rev-vdW-DF2 run on atomic N on the Ru(10-11) surface, the most weakly bound atom of an adsorbed layer of 10.6 N atoms/nm² (7 per cell), with the others left on the surface, most stable site (remark: metastable, as a structure with two adatoms bonded lies lower) finished: largest N-induced displacement of a host atom (all N atoms in the cell combined) = 0.20 Å, energy cost of the host-lattice distortion caused by all N atoms in the cell together = 1.33 eV
rev-vdW-DF2 run on O adsorbed on Co/Si-terminated CoSi₂(110), most favorable site, 1.2 O atoms nm⁻² finished: max. host atom displacement = 0.06 Å, strain energy in the host matrix = 0.06 eV
rev-vdW-DF2 run on interstitial F in the subsurface of Si-terminated NiSi₂(111), 5.9 F/nm² adlayer (3 per cell), weakest-bound atom placed in its most stable position 2.58 to 5.16 Å beneath the surface, all others adsorbed finished: largest F-induced displacement of a host atom (all F atoms in the cell combined) = 0.19 Å, energy cost of the host-lattice distortion caused by all F atoms in the cell together = 0.24 eV
rev-vdW-DF2 run on transition state for diffusion of H into the Mo/Si-terminated tetragonal MoSi2(110) surface, between the most favorable on-surface site and the most favorable site in the first 2.15 Å below the surface, 1.9 H atoms/nm² finished: max. host atom displacement = 0.43 Å, strain energy in the host matrix = 0.45 eV
rev-vdW-DF2 run on adsorbed N atom on the Cu(100) surface, 6 N* per cell, areal density 10.2 nm⁻², weakest-binding N at its minimum-energy site, other N* staying adsorbed (remark: metastable, as a structure with two adatoms bonded lies lower) finished: largest N-induced displacement of a host atom (all N atoms in the cell combined) = 0.55 Å, energy cost of the host-lattice distortion caused by all N atoms in the cell together = 2.82 eV
rev-vdW-DF2 run on the transition state for diffusion of N into the Si-terminated ZrSi2(021) surface, axes c < a < b, the most weakly bound atom of an adsorbed layer of 4.9 N atoms/nm² (3 per cell), with the others left on the surface, between its most stable site up to 2.58 Å deep and that 2.58 to 5.16 Å deep finished: largest N-induced displacement of a host atom (all N atoms in the cell combined) = 0.78 Å, energy cost of the host-lattice distortion caused by all N atoms in the cell together = 2.14 eV
rev-vdW-DF2 run on TS for inward diffusion of N into the stepped Ir(211) surface, 5.5 atoms of N per nm² adsorbed (4 per cell), weakest-bound atom between its most favourable site at most 2.15 Å below the surface and its most favourable site 2.15–4.3 Å below, the others remaining on the surface finished: largest N-induced displacement of a host atom (all N atoms in the cell combined) = 0.57 Å, energy cost of the host-lattice distortion caused by all N atoms in the cell together = 3.34 eV
rev-vdW-DF2 run on interstitial oxygen just below the palladium (111) surface, least strongly bound atom of the O adlayer (15.1 nm⁻², 9 per cell), lowest-energy site at a depth of up to 2.15 Å, other adatoms remaining on the surface (remark: a host atom moved far off its site; metastable, as a structure with a displaced host atom lies over 1 eV lower) finished: largest O-induced displacement of a host atom (all O atoms in the cell combined) = 1.45 Å, energy cost of the host-lattice distortion caused by all O atoms in the cell together = 2.25 eV
rev-vdW-DF2 run on atomic S on the Si-terminated C49-TiSi2(021) surface, axes a < c < b, 1.2 S atoms/nm², most stable site (remark: the real surface would probably be partly covered by its own adatoms) finished: max. host atom displacement = 0.41 Å, strain energy in the host matrix = 0.36 eV
rev-vdW-DF2 run on interstitial N in the subsurface of Al-terminated Al₃Ti(110), least strongly bound atom of the N adlayer (10.0 nm⁻², 7 per cell), lowest-energy site at a depth of up to 2.15 Å, other adatoms remaining on the surface (remark: the layer reconstructs the surface, and other reconstructions may be lower; a whole plane shifted sideways, so it may depend on the slab's size; metastable, as a structure with a displaced host atom lies lower) finished: largest N-induced displacement of a host atom (all N atoms in the cell combined) = 1.71 Å, energy cost of the host-lattice distortion caused by all N atoms in the cell together = 5.67 eV
rev-vdW-DF2 run on subsurface interstitial N in the ferromagnetic Co(0001) slab, least strongly bound atom of the N adlayer (10.5 nm⁻², 5 per cell), lowest-energy site at a depth of up to 2.15 Å, other adatoms remaining on the surface (remark: metastable, as a structure with another adatom moved lies lower) finished: largest N-induced displacement of a host atom (all N atoms in the cell combined) = 0.59 Å, energy cost of the host-lattice distortion caused by all N atoms in the cell together = 1.50 eV
rev-vdW-DF2 run on interstitial C in the subsurface of Al-terminated Al₃Ta(110), 1.4 C/nm², most stable site at a depth of 2.15–5 Å finished: max. host atom displacement = 0.22 Å, strain energy in the host matrix = 0.48 eV